DFT results

crystal  space group  system  theory  remark  electron band mass [m₀]
WSTe  R3m, rhombohedral  two-dimensional (2D) nanosheet, N = 2 layers  r²SCAN+rVV10+SOC  doubtful  0.55
Bi<sub>5</sub>SbTe<sub>4</sub>S<sub>5</sub>  Cm, monoclinic  -  r²SCAN+D3(BJ)  -  0.19